DFT results

| formula | symmetry | system | theory | frequency ω at which the normalized cumulative κ_L of 100 nm grains reaches 50% [cm⁻¹] | frequency ω at which the normalized cumulative κ_L of 100 nm grains reaches 90% [cm⁻¹] |
|---|---|---|---|---|---|
| PbCu3V2O8Cl2 | Ibam | at 300 K | DFT (r2SCAN) | 72 | 302 |
| AgSr2F8 | Immm | at 300 K | DFT (r2SCAN) | 65 | 239 |